Calculated properties

| Compound | Symmetry | Case | Functional | Remark | Result |
|---|---|---|---|---|---|
| HfNi₂Si₂ | I4/mmm | - | GGA-PBEsol | - | density of states within about 0.2 eV of the Fermi level 0.514 states/eV per atom |
| InGa₂As₃ | Imm2 | (010)-oriented surface, 12.2 Å film | SevenNet-0+D3(BJ) (machine-learned potential) | - | surface energy 0.7 J/m2 |
| alpha′-Ag3In | Pm-3m | neutral In vacancy, 32-atom cell | r²SCAN | doubtful | density of states within about 0.4 eV of the Fermi level 0.281 states/eV per atom |
| rutile IrO₂ | - | Si-on-Ir substitution (Si_Ir), 1 in 8 | PET-OMAD-S (machine-learned potential) | - | substitution energy -4.7 eV |